{"compound": "wurtzite GaN with Sc on 41.7% of the cation sites", "system": "(0001) film at +2% biaxial strain, one quasi-random Ga28Sc20N48 cell, uniform polarization reversal through the layered hexagonal structure", "method": "HSE06 on r2SCAN+rVV10 geometries", "remark": "not checked against measurements", "polarization reversal barrier [meV per formula unit]": 168.1}
{"compound": "reaction W((CH3)3CN)2(N(CH3)2)2* → W(CH3C(CH2)(CH3)N)((CH3)3CN)(N(CH3)2)2* + H* on W(110)", "method": "rev-vdW-DF2", "C-H separation at the saddle point for the dissociating bond [Å]": 1.51, "rigid-slab imaginary frequency at the first-order saddle point, given as a positive number [1/cm]": 1132, "q_ads(TS), net Bader charge [e]": -1.55, "zero-point vibrational energy correction to the forward reaction barrier [eV]": -0.16}